Cd3HgTe4 (P3m1), (11-20) surface, 4.6 Å film
functional: DFT-HSE06
calculated electronic band gap: 2.79 eV
expt.: Cd0.75Hg0.25Te (alloy, F-43m): optical gap 1.03 eV (film, electrodeposited, annealed at 300 C, optical absorption)

Sr<sub>2</sub>Ga<sub>3</sub> (C2/c), Ge at the Ga position (site 3 of 3), 1 of 18 replaced
functional: HSE12s
D(E) averaged from about 0.4 eV below to about 0.4 eV above E<sub>F</sub>: 0.450 states/eV per atom

Ni<sub>5</sub>Ga<sub>6</sub> (Immm)
functional: DFT-PBEsol
D(E) averaged from about 0.4 eV below to about 0.4 eV above E<sub>F</sub>: 0.419 states/eV per atom
isotropic shear modulus μ (Hill approximation): 59.06 GPa
VRH-averaged elastic modulus E: 157.6 GPa
Hill-averaged Poisson ratio: 0.334
speed of sound (longitudinal, polycrystalline): 5.258 km/s
polycrystalline transverse sound velocity: 2.625 km/s

MoGaO4 (I41md)
functional: DFT-r2SCAN
unit-cell parameter a: 6.412 angstrom
lattice parameter c: 6.224 angstrom
density ρ: 5.962 g/cc
⟨d<sub>NN</sub>⟩: 1.906 angstrom
mean bond length at the Ga site for 6-fold coordination: 1.975 angstrom

Ge<sub>7</sub>Si<sub>7</sub>C<sub>2</sub> (P1), In at the Si position (site 2 of 7), 1 of 14 replaced
functional: DFT-HSE06
remark: doubtful: it includes the strain energy of another functional's geometry
substitution energy E<sub>sub</sub>: 1.26 eV

BeZnTe<sub>2</sub> (I-42d), (110) surface, 6.2-Å-thick slab
functional: DFT-HSE06
specific surface energy: 0.36 J/m^2

chalcopyrite InGaSb<sub>2</sub>, (110) surface, 6.7-Å-thick slab
functional: r2SCAN+rVV10
remark: doubtful: it includes the strain energy of another functional's geometry
specific surface energy: 0.63 J/m^2

Ti<sub>12</sub>HfIn<sub>3</sub> (Imm2)
functional: DFT-r2SCAN
mean atomic volume: 18.2 Å^3/atom